Crystal  Symmetry  Case  Theory  Remark  Result
monoclinic Hf2Co3Si4  P2_1/c, No. 14  -  PBEsol  -  lattice constant a 7.232 Å; lattice constant b 6.718 Å; lattice constant c 5.126 Å
CsFeGaF6  P312  (11-20) surface, 10.8 Å film  r2SCAN+rVV10  doubtful: it includes the strain energy of another functional's geometry  surface energy 0.45 J/m²
triclinic LaAg9Zn3  P-1, No. 2  cadmium substitutional on silver (10-fold site), on 1 of 18 sublattice sites  HSE06  -  density of states within about 0.4 eV of the Fermi level 0.347 states/eV per atom
orthorhombic Cd4ZnS4Se(100) slab  Imm2, No. 44  8.1-Å-thick slab  HISS+SOC  -  computed smallest direct gap 2.855 eV
tetragonal NiAu4Zn3  P4/mmm, No. 123  neutral gold vacancy (next to 6 Au and 8 Zn), 32-atom supercell  HISS  -  density of states within about 0.4 eV of the Fermi level 0.261 states/eV per atom
rhombohedral Mg3TiRh4(10-10) slab  R-3m, No. 166  6.3-Å-thick slab  HSE06  doubtful: it includes the strain energy of another functional's geometry  surface energy 2.04 J/m²
tetragonal RhNi2Al3  P4/mmm, No. 123  -  LDA  -  density of states within about 0.2 eV of the Fermi level 0.364 states/eV per atom
monoclinic Ga4Al3N3P4  Cm, No. 8  -  r2SCAN  -  lattice constant a 6.140 Å; lattice constant b 3.545 Å; lattice constant c 20.58 Å
hexagonal Y4SnC2Bi(11-20) slab  P-6m2, No. 187  9.0-Å-thick slab  HSE06  -  computed band gap 0.00 eV
rhombohedral Fe3IrSi4  R3, No. 146  germanium substitutional on silicon (next to 6 Fe, 1 Ir and 6 Si), on 1 of 16 sublattice sites  r2SCAN  -  density of states within about 0.4 eV of the Fermi level 0.462 states/eV per atom; spin polarisation near the Fermi level -51.15 %; net spin moment of the cell 12.44 μB
Fe2CoPt3Ni2  Pmmm  Ru substituting for Fe, 1 in 8  r2SCAN  -  lattice constant a 3.644 Å; lattice constant b 3.810 Å; lattice constant c 7.491 Å; mean distance from the doped site to its 12 nearest neighbours 2.655 Å; change in volume per atom 0.651 %
monoclinic ScBi2SbSe6  Cm, No. 8  -  rVV10  doubtful  hole mass (harmonic mean over directions) 0.506 m_e
tetragonal Rh5Ni2  I4/mmm, No. 139  neutral nickel vacancy, 35-atom host supercell, Rh-rich regime  r2SCAN  -  formation energy 1.69 eV
orthorhombic In5AsSb4(100) slab  Imm2, No. 44  9.1-Å-thick slab  r2SCAN+rVV10  -  ionization potential 4.87 eV
trigonal Ga6P2AsSb3  P3m1, No. 156  germanium substitutional on antimony (site 2 of 3), on 1 of 9 sublattice sites  PBEsol  -  computed gap between filled and empty levels 0.000 eV
hexagonal Zr5Sb3As  P6_3/mcm, No. 193  lead substitutional on antimony, on 1 of 12 sublattice sites  HSE06  -  substitution energy 0.80 eV